{"compound": "[Cu(CH₄N₂S)(H₂O)₃]⁺ cation in water", "system": "tetrahedral, singlet, ligand bound by 1 S; ligand, in any protonation state: thiourea", "method": "B3LYP-D4/C-PCM with 12 explicit outer waters", "d_av(Cu–S_ligand) [Å]": 2.234, "mean bond length ⟨Cu–O_w⟩ [Å]": 2.199, "count of donated hydrogen bonds to outer-sphere water": 6, "number of H-bonds accepted by the solute from the outer waters": 3}
{"compound": "[Cu(SO₃)(H₂O)₂]⁻ dissolved in water", "system": "trigonal planar, singlet, ligand bound by 1 S; ligand, in any protonation state: sulfite", "method": "B3LYP-D4/C-PCM with 12 explicit outer waters", "d_av(Cu–S_ligand) [Å]": 2.201, "mean bond length ⟨Cu–O_w⟩ [Å]": 2.079, "count of donated hydrogen bonds to outer-sphere water": 2, "number of H-bonds accepted by the solute from the outer waters": 7}